MgCd2ZnS4 in P-42m (on the lattice of MgCd2ZnSe4) was studied in r²SCAN, where its ⟨d$_{NN}$⟩ equals 2.530 angstrom and its average nearest-neighbor distance at the 4-coordinate S site equals 2.586 angstrom. WMoSiGe$_3$ in Amm2 was studied in optB86b-vdW, where its E$_f$ equals -0.12 eV/atom. Within vdW-DF2, Ca3AsBrCl2 in P4/mmm is found to have a Debye temperature from elastic constants of 316.4 K. infinite-layer SrCuO$_2$ in P4/mmm was studied in LDA, where its E$_f$ equals -2.04 eV/atom. Within HSE06, Y$_2$ZnNi$_3$ in R-3m is found to have an atomic volume of 16.2 Å³/atom. Experiment gives unstrained AgTaO3 (perovskite type) a density of 9.244 g/cm³ (X-ray cell volume). Within r²SCAN, AgTaO3 in C2/m (-0.8% biaxial strain in the (010) plane) is found to have a length of lattice vector a of 9.447 angstrom, a unit-cell edge length b of 8.417 angstrom, a unit-cell edge length c of 7.157 angstrom, a mass per unit volume of 7.882 g/cm³, a ⟨d$_{NN}$⟩ of 1.954 angstrom and a d$_{min}$(O–first shell) of 1.807 angstrom. Within HSE06, KGaGeSeS$_3$ in P1 is found to have an incompressibility of 23 GPa. Within HSE06, CrAu$_8$ in I4/mmm is found to have a calculated energy gap of 0.00 eV. Within GW (G0W0@PBE), Li$_7$TaO$_6$ in R3 is found to have a calculated energy gap of 6.67 eV. Within HSE06, Ga3AlAs2Bi2 in Pmm2 (on the lattice of Ga3AlAs2Sb2) is found to have a calculated energy gap of 0.24 eV. Within PBEsol, BaNiZnCl$_6$ in P312 is found to have a net magnetization of 0.22 Bohr magnetons per atom. Within CHGNet 0.3.0 (machine-learned potential), Ti$_4$Ni$_4$In$_2$BiSb in I-4 is found to have a softest optical mode frequency at q = 0 (negative if unstable) of 47.99 1/cm.